Computed values

hexagonal Y$_2$Cu$_2$Te (space group P$\bar{6}$m2, #187), Mn$_\text{Cu}$ center (site 2 of 2), Mn doping level: 5.56% / DFT (PBEsol) / density of states within about 0.4 eV of the Fermi level 0.669 states/eV per atom / spin polarisation near the Fermi level -8.42 % / largest spin moment on one atom 2.551 μB
rhombohedral CsClF$_2$ (space group R$\bar{3}$m, #166), V$_\text{F}^{0}$ center, 32-atom cell, μ$_i$ = μ$_i$(pure element) / hybrid DFT (HSE06) (remark: doubtful: it includes the strain energy of another functional's geometry) / formation energy 2.1 eV